Computed values

TiNb2Bi [Ama2, No. 40]
functional: r2SCAN
atomic volume: 19.0 Å3/atom

UPS [I4mm]
functional: r2SCAN
energy released on reaction with ice: 0.83 eV per molecule